DFT results

- intermetallic Zn2Gd [Fd-3m, no. 227]: WC average DOS within approximately ±0.2 eV of the Fermi level 0.594 states/eV per atom, maximum site-projected spin moment 7.219 Bohr magnetons
- Sr3ScPt4 [P4/mmm]: vdW-DF-cx+U (remark: doubtful) average DOS within approximately ±0.2 eV of the Fermi level 0.423 states/eV per atom
- FeRu6Zn [P4/mmm]: r2SCAN average DOS within approximately ±0.2 eV of the Fermi level 1.164 states/eV per atom
- MgPd5Cd2 [I4/mmm]: HISS average DOS within approximately ±0.2 eV of the Fermi level 0.181 states/eV per atom
- intermetallic Mo4Ir2PtAg [Pmm2, no. 25], +0.75% biaxial strain in the (001) plane: optB88-vdW average DOS within approximately ±0.2 eV of the Fermi level 0.596 states/eV per atom
- intermetallic LaZnAl [P63mc, no. 186], +3.38% shear strain between [11-20] and [1-100]: HSE06 (remark: doubtful: the average over energy may be far from the value at the Fermi level itself, and can even change the other way) average DOS within approximately ±0.2 eV of the Fermi level 0.112 states/eV per atom
- intermetallic Ru3Cu4Co [Amm2, no. 38]: r2SCAN (remark: doubtful: the cells may differ in a second way, such as a distortion that only some of them made, so their differences needn't come from the stated change) average DOS within approximately ±0.2 eV of the Fermi level 0.984 states/eV per atom
- lanthanum ruthenium silicide (LaRu2Si) [Cmcm, no. 63], at 16 GPa: r2SCAN average DOS within approximately ±0.2 eV of the Fermi level 0.550 states/eV per atom
- Fe4Ni2GaPb [P-4m2]: r2SCAN average DOS within approximately ±0.2 eV of the Fermi level 0.513 states/eV per atom, spin polarization around the Fermi energy -26.89 %, maximum site-projected spin moment 2.855 Bohr magnetons
- scandium titanium oxide (Sc2TiO) [P63/mmc, no. 194], on the lattice of Sc2ZrO: HSE06 average DOS within approximately ±0.2 eV of the Fermi level 0.658 states/eV per atom
- intermetallic Pd2FeCo [Imm2, no. 44]: SOGGA average DOS within approximately ±0.2 eV of the Fermi level 0.957 states/eV per atom, mean Fermi velocity ⟨v_F⟩ 2.566 10⁵ m/s, spin polarization around the Fermi energy -69.99 %, maximum site-projected spin moment 2.950 Bohr magnetons
- intermetallic RuCo2CuAl4 [I4/mmm, no. 139]: r2SCAN average DOS within approximately ±0.2 eV of the Fermi level 0.309 states/eV per atom
- Mn6Si3Ge [R3m, no. 160]: r2SCAN average DOS within approximately ±0.2 eV of the Fermi level 0.573 states/eV per atom, spin polarization around the Fermi energy -1.02 %, maximum site-projected spin moment 1.936 Bohr magnetons
- V4Cu [Fmmm], at 12 GPa: HISS average DOS within approximately ±0.2 eV of the Fermi level 0.707 states/eV per atom
- intermetallic InBi [P4/nmm, no. 129], -2.4% biaxial strain in the (100) plane: r2SCAN+D3(BJ) (remark: doubtful) average DOS within approximately ±0.2 eV of the Fermi level 0.247 states/eV per atom, mean Fermi velocity ⟨v_F⟩ 6.242 10⁵ m/s
- intermetallic Hf3Fe4In [R-3m, no. 166]: LDA average DOS within approximately ±0.2 eV of the Fermi level 1.164 states/eV per atom